Simulation summary

(111)-oriented bixbyite In<sub>2</sub>O<sub>3</sub> with a clean surface, reaction In* + 3 HCl(g) + PEt3(g) → In vacancy holding 3 H + InCl3(PEt3)(g) at a top In atom (originally bonded to 5 O), 1.78 nm^2 surface supercell
functional: RPBE//r2SCAN+rVV10
remark: not checked against measurements; the last uptake includes an O atom's return to its site
overall ΔE per removed atom: -2.68 eV

Al<sub>2</sub>O<sub>3</sub>(s) (R-3c), etch reaction 1/2 Al2O3(s) + 3 HCl(g) + CO(g) → AlCl3(CO)(g) + 1.5 H2O(g)
functional: HSE06-D3(BJ)//r2SCAN+rVV10
remark: only r2SCAN+rVV10 has a lab check's verdict
overall ΔE per removed atom: 0.98 eV

β-ZrF4(100), reaction Zr* + 4 F* + H(Me2amd)(g) → Zr vacancy + ZrF3(Me2amd)(g) + HF(g) (Me2amd = N,N'-dimethylacetamidinate) at a top Zr atom (originally bonded to 6 F), 1.54 nm² cell
functional: HSE06-D3(BJ)//r2SCAN+rVV10
remark: r2SCAN+rVV10 missed its lab check on which materials etch
overall ΔE per removed atom: 3.33 eV

NiCl<sub>2</sub>(10-14), reaction Ni* + 2 Cl* + dmpe(g) → Ni vacancy + NiCl2(dmpe)(g) (dmpe = 1,2-bis(dimethylphosphino)ethane) at a top Ni atom (originally bonded to 5 Cl), 1.44 nm^2 surface supercell
functional: rev-vdW-DF2//r2SCAN+rVV10
remark: not checked against measurements; another spin state is close in energy
overall ΔE per removed atom: -0.52 eV

(100) surface of β-ZrF<sub>4</sub>, reaction Zr* + 4 F* + 4 H2(g) → Zr vacancy + ZrH4(g) + 4 HF(g) at a top Zr atom (originally bonded to 6 F), 1.54 nm^2 surface supercell
functional: RPBE//r2SCAN+rVV10
remark: r2SCAN+rVV10 missed its lab check on which materials etch
overall ΔE per removed atom: 9.77 eV

a-AlF<sub>3</sub>, reaction Al* + 3 F* + 3 HCOOH(g) → Al vacancy + Al(HCOO)3(g) + 3 HF(g) at a top Al atom (originally bonded to 5 F), 1.39 nm^2 surface supercell
functional: RPBE//r2SCAN+rVV10
remark: r2SCAN+rVV10 missed its lab check on which materials etch; one site of one small amorphous model
overall ΔE per removed atom: 2.81 eV

ScF<sub>3</sub>(s) (Pm-3m), etch reaction ScF3(s) + 2 CO(g) → ScF3(CO)2(g)
functional: r2SCAN+rVV10
overall ΔE per removed atom: 2.63 eV

amorphous HfF4, reaction Hf* + 4 F* + 2 CH4(g) → Hf vacancy + HfF2(CH3)2(g) + 2 HF(g) at a top Hf atom (originally bonded to 6 F), 1.39 nm² cell
functional: r2SCAN+rVV10
remark: this method missed its lab check on which materials etch; one site of one small amorphous model
overall ΔE per removed atom: 7.70 eV

bulk MgCl2 (R-3m), etch reaction MgCl2(s) + 2 C2H6(g) → Mg(C2H5)2(g) + 2 HCl(g)
functional: RPBE//r2SCAN+rVV10
remark: only r2SCAN+rVV10 has a lab check's verdict
overall ΔE per removed atom: 6.25 eV

SnF<sub>4</sub>(001), reaction Sn* + 4 F* + HI(g) → Sn vacancy + SnF3I(g) + HF(g) at a top Sn atom (originally bonded to 6 F), 1.65 nm^2 surface supercell
functional: r2SCAN+rVV10
remark: this method missed its lab check on which materials etch
overall ΔE per removed atom: 3.81 eV

GaF<sub>3</sub>(01-12) (6-fold coordinated site), reaction Ga* + 3 F* + 3 SiCl4(g) → Ga vacancy + GaCl3(g) + 3 SiFCl3(g) at a top Ga atom (originally bonded to 6 F), 2.01 nm^2 surface supercell
functional: RPBE//r2SCAN+rVV10
remark: r2SCAN+rVV10 missed its lab check on which materials etch
overall ΔE per removed atom: -0.41 eV

LaF<sub>3</sub>(s) (P-3c1), etch reaction LaF3(s) + NH3(g) → LaF3(NH3)(g)
functional: ωB97M-V//r2SCAN+rVV10
remark: only r2SCAN+rVV10 has a lab check's verdict
overall ΔE per removed atom: 3.76 eV